Compound; Symmetry; System; Theory; Remark; Result; experimental value
PbGe2F6; C2/m; -; OFR2; -; orientationally averaged effective hole mass (harmonic average) 1.392 m_e; -
AlGa3P4S12Se4; P1; -; PBEsol; -; "orientationally averaged effective hole mass (harmonic average) 0.708 m_e; energy of mixing ΔE_mix (reference states: AlPS3Se and GaPS3Se, both in space group P1) -0.011 meV/atom"; -
InAl5Sb5As; Pm; -; TPSS; -; orientationally averaged effective hole mass (harmonic average) 0.170 m_e; -
Ba2Ti3Se8; C2/m; -; r²SCAN; doubtful; orientationally averaged effective hole mass (harmonic average) 0.496 m_e; -
ScSeCl; Pmmn; free-standing 2D crystal, thickness 1 layer; rVV10; -; orientationally averaged effective hole mass (harmonic average) 0.349 m_e; -
Sr2CaI6; C2/m; -; vdW-DF2; -; orientationally averaged effective hole mass (harmonic average) 0.805 m_e; -
MgPb4S4Se; C2/m; -; PBEsol; -; "orientationally averaged effective hole mass (harmonic average) 0.197 m_e; Voigt–Reuss–Hill shear modulus 29.70 GPa; VRH Young's modulus 75.26 GPa; Poisson's ratio (Hill) 0.267; aggregate compressional wave velocity VP 3.618 km/s"; -
Mo4S5Se2Te; Pm; -; LDA; -; orientationally averaged effective hole mass (harmonic average) 0.943 m_e; -
Al4SnGeTe2; I-4; -; r²SCAN; -; "orientationally averaged effective hole mass (harmonic average) 0.224 m_e; energy of mixing ΔE_mix (reference states: Al2GeTe and Al2SnTe, both in space group I-42d) 7.130 meV/atom; Voigt–Reuss–Hill shear modulus 29.18 GPa; VRH Young's modulus 73.60 GPa; Poisson's ratio (Hill) 0.261; aggregate compressional wave velocity VP 4.729 km/s"; -
TlHF2; I4/mcm; -; r²SCAN; -; orientationally averaged effective hole mass (harmonic average) 1.080 m_e; -
RbCdInI4Br2; C2; -; HSE06; doubtful; orientationally averaged effective hole mass (harmonic average) 2.548 m_e; -
SrAgSbSe3; P21/m; -; PBEsol; doubtful; orientationally averaged effective hole mass (harmonic average) 0.735 m_e; -
HfTiS4 (hafnium titanium sulfide); C2/m; -; LDA; doubtful: the gap is so narrow that the bands may be inverted; orientationally averaged effective hole mass (harmonic average) 0.244 m_e; -
Zr2TiSnO8; C222; -; r²SCAN; doubtful; orientationally averaged effective hole mass (harmonic average) 5.369 m_e; -
K2Li3AgV2O8; P-4; -; LAK; doubtful; orientationally averaged effective hole mass (harmonic average) 5.741 m_e; -
CaPbGeO4; Fdd2; -; HSE06; -; "orientationally averaged effective hole mass (harmonic average) 1.373 m_e; ω_max(Γ) of the simulation cell 765.0 cm-1"; -
GeBi2S4; R-3m; sheet, 2 layers; HSE06; doubtful; orientationally averaged effective hole mass (harmonic average) 1.112 m_e; -
Sr2ZnPAs; Cmc21; -; PBEsol; -; "orientationally averaged effective hole mass (harmonic average) 0.280 m_e; Voigt–Reuss–Hill shear modulus 30.47 GPa; VRH Young's modulus 75.93 GPa; Poisson's ratio (Hill) 0.246; aggregate compressional wave velocity VP 4.463 km/s"; -
MgPb2SSe2; Imm2; -; r²SCAN; -; orientationally averaged effective hole mass (harmonic average) 0.238 m_e; -
CaMg5Se6 (calcium magnesium selenide); C2/m; -; LDA; -; orientationally averaged effective hole mass (harmonic average) 0.343 m_e; -
GaAl2B2As5; R3m; -; r²SCAN; -; orientationally averaged effective hole mass (harmonic average) 0.225 m_e; -
Pb8Cd2TeS3Se6; Pm; -; r²SCAN; -; orientationally averaged effective hole mass (harmonic average) 0.258 m_e; -
Ca7PbO4Po4; I-42m; -; PBEsol; -; "orientationally averaged effective hole mass (harmonic average) 0.409 m_e; energy of mixing ΔE_mix (reference states: Pb2OPo and Ca2OPo, both in space group P4/nmm) 28.87 meV/atom"; -
InGaSSe2; R3m; -; r2SCAN+D3(BJ); -; orientationally averaged effective hole mass (harmonic average) 0.548 m_e; -
Rb2PdO2 (rubidium palladium oxide); Immm; -; r2SCAN+D3(BJ)-ATM; -; orientationally averaged effective hole mass (harmonic average) 1.760 m_e; -
NiRe2O8 (nickel rhenium oxide); P-3m1; -; rVV10; -; "orientationally averaged effective hole mass (harmonic average) 3.402 m_e; highest spin magnetic moment among all atomic sites 1.622 Bohr magnetons"; -
SnSe; P21/m; sheet, 2 layers; r²SCAN; doubtful: the cells may differ in a second way, such as a distortion that only some of them made, so their differences needn't come from the stated change; orientationally averaged effective hole mass (harmonic average) 0.237 m_e; -
Cd4HgS4Se; Imm2; -; r²SCAN; -; orientationally averaged effective hole mass (harmonic average) 0.319 m_e; -
SiC; P42/mnm; -; N12; -; "orientationally averaged effective hole mass (harmonic average) 0.575 m_e; Voigt–Reuss–Hill shear modulus 153.0 GPa; VRH Young's modulus 372.2 GPa; C11 385.7 GPa; C12 135.8 GPa; C13 97.72 GPa"; "SiC (phase not stated): shear modulus 181 GPa (sublimed, 3.157 g/cm3); SiC (α, P63mc): hole mass 1 m_e (weighted average), Young's modulus 410 GPa (ceramic, sintered)"
La2Al2SiGeO10; C2; -; PBEsol; doubtful; orientationally averaged effective hole mass (harmonic average) 3.032 m_e; -
Na2CdSiSe4; I-42m; -; r²SCAN; -; orientationally averaged effective hole mass (harmonic average) 0.926 m_e; -
RbMg3CdP3 (rubidium magnesium cadmium phosphide); Pmm2; -; mBEEF; doubtful; orientationally averaged effective hole mass (harmonic average) 0.994 m_e; -